First-principles data

Calculations on a neutral cadmium vacancy (VCd) (site 4 of 4) in Hg3Cd4Se2Te5 (P1, no. 1) (28-atom cell, μi = μi(pure element)) with PET-OMat-S (machine-learned potential) yield a formation energy E_f of 2.23 eV.